## amorphous HfO2 with 6.7 OH per 100 Å² of surface, diethylzinc adsorbed on a full inhibitor layer of butanethiol (bound by BuSH + OH* → C4H9S* + H2O; 3.3 per nm²), slab cell with a surface area of 1.19 nm²
rev-vdW-DF2//r²SCAN+rVV10 results
remark: not checked against measurements; one patch of a glass that a learned potential made
energy of molecular adsorption, with negative values meaning bound: -0.44 eV